Simulation summary

We ran r2SCAN with semicore states on an O atom (bonded to 1 In and 2 Ga at 1.86 to 2.23 Å) in amorphous In-Ga-Zn-O (In:Ga:Zn = 1:4:1) (defect-free, quenched sample 1) (remark: such values missed their lab check; a learned potential made the glass; the sign means little, as η is near 1) and found that its ¹⁷O quadrupole coupling C_Q (eQV_zz/h) is -2.18 MHz.

When alumina in R-3c (corundum-type structure, in shear on (0001) along [2-1-10], other stresses relaxed) is calculated with r²SCAN, the stiffness of the softest long-wavelength acoustic mode at a shear strain of 17.5% is 12.0 GPa.